First-principles data

At the r2SCAN+rVV10 level, the band of the Ge-Si stretch of SiH3 bonded to Ge (mixed with the motion of the slab's own bonds; one mode per cell) at the reacting site after the step SiH4(g) → SiH3* + H* (at the two atoms of one dimer (bare Si and bare Ge)) on otherwise H-covered Si(001)-2×1 (2.4 nm² cell) (remark: the product may have lower forms) shows a harm. freq. of 354 cm^-1 and a harmonic vibrational frequency upon H-to-D isotopic substitution of 339 cm^-1.